a collision-limit estimate on ωB97M-V//PBE0-D3(BJ) gives the gas-phase reaction HfH2 → HfH + H (remark: not checked against measurements; spin-contaminated; spin-orbit coupling is treated only roughly) a log10 of an upper bound on the high-pressure rate constant in s⁻¹ at 200 °C of -16.7, a log10 of an upper bound on the high-pressure rate constant in s⁻¹ at 300 °C of -11.0 and a log10 of an upper bound on the high-pressure rate constant in s⁻¹ at 400 °C of -7.0.
a collision-limit estimate on ωB97M-V//PBE0-D3(BJ) predicts that the gas-phase reaction Ag(MeCp) → Ag + MeCp (remark: not checked against measurements) has a log10 of an upper bound on the high-pressure rate constant in s⁻¹ at 200 °C of 0.9, a log10 of an upper bound on the high-pressure rate constant in s⁻¹ at 300 °C of 3.6 and a log10 of an upper bound on the high-pressure rate constant in s⁻¹ at 400 °C of 5.5.
a collision-limit estimate on r2SCAN-D4//PBE0-D3(BJ) predicts that the gas-phase reaction ZrF4(NH3) → ZrF4 + NH3 (remark: not checked against measurements) has a log10 of an upper bound on the high-pressure rate constant in s⁻¹ at 200 °C of 6.6, a log10 of an upper bound on the high-pressure rate constant in s⁻¹ at 300 °C of 8.3 and a log10 of an upper bound on the high-pressure rate constant in s⁻¹ at 400 °C of 9.5.
a collision-limit estimate on r2SCAN-D4//PBE0-D3(BJ) predicts that the gas-phase reaction Si(NHtBu)(OMe)3 → Si(OMe)3 + NHtBu (remark: not checked against measurements) has a log10 of an upper bound on the high-pressure rate constant in s⁻¹ at 200 °C of -26.3, a log10 of an upper bound on the high-pressure rate constant in s⁻¹ at 300 °C of -18.1 and a log10 of an upper bound on the high-pressure rate constant in s⁻¹ at 400 °C of -12.3.